[r²SCAN on r²SCAN+rVV10 geometries] clean (110) surface of molybdenum, surface Mo atom (bonded to 10 Mo, and to C and Co of the adsorbate; 0.1 Å above the adsorbate-free surface's top heavy atom; one of 2 alike) beside intact adsorbed CoCp(CO)2, adsorption density 0.89 nm⁻²: ground-state QTAIM charge of Mo = 0.24 e, final-state Bader charge of Mo, including the core-hole charge = -0.21 e